Calculated properties

Task: estimate the DFT-r2SCAN result for the Si-terminated fluorite NiSi2(111) / 7 atomic planes of N-terminated rock-salt TiN(111) / Si-terminated fluorite NiSi2(111) junction (layers given from bottom to top, coincidence supercell of 7:12:7 surface cells, strain ≤ 1.9%, close-packed directions rotated by 11° then 11° from one crystal to the next, both leads in the same orientation) (remark: an idealized interface).
Answer: interlayer spacing (between the TiN and the upper NiSi2) 1.36 Å, shortest N-Si distance (between the TiN and the upper NiSi2) 1.72 Å, shortest N-Ni distance (between the TiN and the upper NiSi2) 2.15 Å, shortest Ti-Si distance (between the TiN and the upper NiSi2) 2.61 Å and shortest Ti-Ni distance (between the TiN and the upper NiSi2) 3.41 Å

Q: What does DFT-r2SCAN give for the C54 TiSi2(001) / 7 atomic planes of Ta-terminated rock-salt TaN(111) / C54 TiSi2(001) junction (layers given bottom to top with 3, 7 and 3 surface cells, strained no more than 0.4%, close-packed directions each rotated from the preceding crystal's by 18° then 18°, cell chosen with a < b < c) (remark: an idealized interface; a lower structure may exist)?
A: The interlayer spacing (between the lower TiSi2 and the TaN) is 2.26 Å, the shortest Si-N distance (between the lower TiSi2 and the TaN) is 3.46 Å, the shortest Si-Ta distance (between the lower TiSi2 and the TaN) is 2.46 Å, the shortest Ti-N distance (between the lower TiSi2 and the TaN) is 3.72 Å and the shortest Ti-Ta distance (between the lower TiSi2 and the TaN) is 2.67 Å.